Q: What does r²SCAN+rVV10 give for the (201) KSc5Se8 surface [C2/m, monoclinic]?
A: The surface energy per unit area is 0.5 J m⁻².